Simulation summary

formula & space group & system & experiment & method & remark & result \\
\hline
3R-MoSSe & - & two-dimensional structure, 1 layer & - & TPSS & doubtful & electron affinity (EA) 3.77 eV \\
In2GaP2As(010) surface & Imm2 & 4.2 Å film & - & PBE & - & average nearest-neighbor distance ⟨d_NN⟩ 2.457 Å; separation of the film's two opposite outermost atomic planes 4.665 Å; minimum atomic pair distance r_min 2.400 Å \\
MoAs2 & C2/m & - & band gap 0 eV (a metal, no gap) & PBEsol & - & calculated E_g 0.00 eV \\
Ga2Al4PAs5 & P3m1 & Si on the As site (site 5 of 5), 1 in 15 & - & PBE & doubtful: it includes the strain energy of another functional's geometry & substitution energy 2.10 eV \\